Simulation summary

crystal; space group; case; functional; result
LaCoZn₃; Pm3̄m, no. 221; at 15 gigapascals; mBEEF; net moment 0.1 μB per atom
CaLi₄As₂; C2/m, no. 12; lattice parameters set to CaLi₄P₂ values; DD-RSH-CAM; calculated band gap 1.5 eV